The initial uptake of (ethylcyclopentadienyl)(pyrrolyl)ruthenium with no inhibitor on amorphous MoO3 surface (4.1 OH nm⁻²) representing the native oxide on Mo relative to the amorphous SiO2 surface (4.1 OH nm⁻²) (at 10 Pa precursor) was studied in transition-state theory on rev-vdW-DF2//r2SCAN+rVV10 (no better than guessing on published processes) (remark: this method missed its lab check on sticking probabilities; first steps on ideal surfaces, not a film's selectivity; one patch of a glass that a learned potential made; the limits are for a further step that takes 1 s or no time; the slab has a lower form; this approach missed its lab check on selectivity; uptake on SiO2 is rough; uptake on oxidised Mo is rough), where its log₁₀ of uptake rate on oxidized Mo over SiO2 (lower limit, 150 °C) equals 0.0 and its log10 of the oxidized-Mo/SiO2 uptake rate ratio, upper limit, at 150 °C equals 6.9.